DFT results

cubic ordered Ga0.25Al0.75P (space group P-43m), W(Al), an ordered alloy | DD-RSH-CAM | d_min(W–P), q = +2 2.33 Å | distance of the W atom from the lattice site, charge +2 0.02 Å | d_min(W–P), q = 0 2.36 Å | distance of the W atom from the lattice site, charge 0 0.01 Å | d_min(W–P), q = -1 2.34 Å | distance of the W atom from the lattice site, charge -1 0.01 Å